Calculated properties

compound & space group & method & remark & heat of formation [eV atom⁻¹] \\
\hline
tetragonal ordered Ta$_{0.25}$Nb$_{0.75}$Pd & No. 139 & r2SCAN & - & -0.3 \\
In5GaAs2Sb4 & C2 & PET-OMAD-S (machine-learned potential) & - & -0.1 \\
Li4NF & R-3m & RPA@r²SCAN & - & -1.2 \\
tetragonal La$_{2}$NiGa & No. 123 & r²SCAN+rVV10 & - & -0.4 \\
Rb3KSe2 & P-4m2 & WC & - & -1.2 \\
rhombohedral ordered Cd$_{0.75}$Hg$_{0.25}$Se & No. 160 & PET-OMat-S (machine-learned potential) & - & -0.5 \\
ScInY2N4 & C2/m & vdW-DF-cx & doubtful: it includes the strain energy of another functional's geometry & -1.6 \\
tetragonal AgIn & No. 129 & PBEsol & - & 0.0 \\
YLaIrZn & F-43m & HSE06 & - & -0.6 \\
TaW2MoSi8 & Pmmm & r²SCAN+D3(BJ) & - & -0.4 \\
tetragonal Li$_{2}$BeSnSe$_{4}$ & No. 82 & PET-OMAD-S (machine-learned potential) & - & -0.8 \\
orthorhombic Rh$_{2}$CuNi$_{3}$ & No. 65 & PET-OMat-S (machine-learned potential) & - & 0.1 \\
monoclinic Cd$_{2}$GaAl$_{2}$ & No. 10 & r²SCAN+rVV10 & doubtful: it includes the strain energy of another functional's geometry & 0.2 \\
CaWF6 & Fm-3m & PET-MAD-S 1.6 (machine-learned potential) & - & -3.1 \\
rhombohedral Pb$_{3}$Te$_{4}$ & No. 166 & LDA & doubtful: it includes the strain energy of another functional's geometry & -0.2 \\
tetragonal MgMnCo$_{2}$ & No. 123 & PBEsol & - & 0.1 \\
Sr2ZrTiO6 & C2/m & SevenNet-0 (machine-learned potential) & - & -3.2 \\
orthorhombic Cs$_{4}$Au$_{2}$SbAs & No. 38 & r2SCAN & - & -0.6 \\
trigonal Ru$_{2}$Ni & No. 164 & PET-OMat-S (machine-learned potential) & - & 0.1 \\
orthorhombic BaGa$_{2}$Al$_{4}$ & No. 65 & PBEsol & - & -0.2 \\
tetragonal InLaCuGa$_{2}$ & No. 119 & r2SCAN & - & -0.5 \\
orthorhombic MgCd$_{3}$Se$_{2}$S$_{2}$ & No. 35 & PBEsol & - & -0.8 \\
orthorhombic ScSeO & No. 64 & r²SCAN+D3(BJ)-ATM & - & -2.6 \\
orthorhombic Zr$_{2}$PtCuAl$_{4}$ & No. 38 & LDA & doubtful: it includes the strain energy of another functional's geometry & -0.7 \\